Simulation summary

crystal & symmetry & system & method & result \\
\hline
Nb2CoS6 & P-1 & T/K = 300 & r2SCAN+rVV10 & lattice heat conductivity 9.1 W/mK; isotopically pure lattice thermal conductivity 9.2 W/mK; lattice contribution to the thermal conductivity with 100 nm grains 6.4 W/mK; thermal diffusivity due to phonons 4.8 mm²/s; volumetric heat capacity at constant volume 1.91 MJ/(m³ K); heat-capacity-weighted anharmonic linewidth (% of frequency) 0.97 \\
ZrPd2O6 & P-31m & T/K = 300 & r2SCAN & lattice thermal conductivity (κl) along [100] 27 W/mK; phonon thermal conductivity along b 27 W/mK; phonon thermal conductivity parallel to c 17 W/mK \\